Crystal & Method & Surface energy (E$_{surf}$) [J/m^2] & Surface-clearing potential [eV] & Mean surface stress ⟨f⟩ [N/m] & Margin to a phase boundary [eV] \\
\hline
As in the Si(001) surface at a strain of +3% and Sb chemical potential Δμ = −0.7 eV & LDA & 1.14 & -0.957 & 0.354 & 0.22 \\